DFT results

At the ωB97X-D3(BJ) level, gaseous PbH2 (name: lead dihydride) shows a centre-to-ligand Pb–H distance of 1.830 angstrom and a bond angle ∠(H–Pb–H) of 91 degrees.